Calculated properties

* Ag3Cu (space group P-6m2), Ni substituting for Cu, 1 in 9: HSE06 hybrid DFT (remark: doubtful) substitution energy E_sub 0.45 eV
* Hg3Cd3S5Se (space group P1), Ga_Hg (site 1 of 3), 1/9 substitution: r2SCAN-L (remark: doubtful: it includes the strain energy of another functional's geometry) substitution energy E_sub -1.02 eV
* BaSnO3 (space group R-3), neutral O vacancy, 40-atom cell, from the pure elements: MACE-MPA-0 (machine-learned potential) E_f 3.90 eV
* ZnPt2CaSi (space group P4/nmm), V_Pt^{×} (5-fold site), 30-atom simulation cell, with respect to the elemental phases: r2SCAN+SOC E_f 2.39 eV
* delta-Cr, Mg_Cr (14-fold site), 1/32 substitution: PET-OMAD-S (machine-learned potential) substitution energy E_sub 2.26 eV
* Ga6Pt3NiLa (space group P-6m2): SevenNet-0 (machine-learned potential) atomic volume 17.2 A^3/atom
* MgGeP2 (space group I-42d): HSE06 hybrid DFT a 5.764 Å, c lattice constant 10.61 Å
* PtHfGe (space group P-62m), (10-10) surface plane, 11.6 Å thick layer: DFT (PBEsol) DOS near E_F (about ±0.2 eV) 0.711 states/eV per atom